crystal  symmetry  case  functional  result
Ba<sub>3</sub>GaN<sub>3</sub>  No. 176  -  DD-RSH-CAM with spin-orbit coupling  calculated band gap 1.42 eV
ordered Ta<sub>0.5</sub>Nb<sub>0.5</sub>Si<sub>2</sub>  No. 22  -  r²SCAN+rVV10  net moment 0.00 μB per atom
Li<sub>2</sub>Cd<sub>2</sub>S<sub>3</sub>  No. 166  -  derived from HSE06+D3, and from the study of doping limits (r²SCAN, against HSE06's band edges)  span between the two doping limits 1.65 eV
Ti10O19  P-1  (012) surface  r²SCAN  work function 4.91 eV
LiAs<sub>3</sub>O<sub>8</sub>  No. 14  -  r²SCAN+rVV10  bulk modulus 181 GPa
K<sub>2</sub>PdC<sub>2</sub>  No. 164  -  derived from HSE06, and from the study of doping limits (r²SCAN, against HSE06's band edges)  span between the two doping limits 1.99 eV
BaLa2ZnSe5  I4/mcm  neutral Se vacancy, Se-rich  r²SCAN+rVV10  defect formation energy 2.95 eV
Sc<sub>8</sub>Hf<sub>6</sub>N<sub>9</sub>  No. 160  single oxygen impurity atom  r²SCAN  heat of solution of O on N's site -7.55 eV; heat of solution of O on N's site at saturation -0.54 eV; change of volume by one atom of O on N's site -1.6 Å³
CsPa<sub>3</sub>O<sub>2</sub>N<sub>4</sub>  No. 11  -  r²SCAN+rVV10  energy of formation -2.38 eV per atom
K<sub>2</sub>Cu<sub>3</sub>Ni<sub>6</sub>O<sub>18</sub>  No. 63  -  r²SCAN  volume 13.8 Å³ per atom
Ba<sub>2</sub>P  No. 194  -  r²SCAN+rVV10  net moment 0.00 μB per atom
Zr<sub>4</sub>V<sub>4</sub>Ge<sub>3</sub>Si  No. 99  -  r²SCAN  volume 17.0 Å³ per atom